First-principles data

free-standing wurtzite (P6_3mc) AlN(0001) slab with 10 cation layers, no adsorbates by r2SCAN+rVV10 (remark: not checked against measurements; includes the effect of the field from its faces' net charge) -> half the slab's total excess 2D stress along the 3.10 Å lattice vector (tensile positive) -3.63 N/m, excess stress per surface transverse to the 3.10 Å cell edge (positive values tensile) -3.63 N/m, per-face excess shear stress magnitude along the 3.10 Å cell vector 0.00 N/m